DFT results

* oxygen vacancy with 2 added hydrogen atoms near the interface of Al<sub>2</sub>O<sub>3</sub> on Ga-terminated GaAs(001), 0.1 Å into the amorphous Al2O3 from interface 1, the upper cation-terminated (001) face of GaAs against Al2O3: hybrid DFT (HSE06) (remark: one site in one model; includes a wider rearrangement of the stack; a lower structure may be missing; the passivant doesn't stay bonded at the defect; not checked against measurements) binding energy (positive if bound) relative to 2 separate atoms of interstitial H 5.5 Å into the amorphous Al2O3 (Fermi level at the VBM of GaAs) -0.49 eV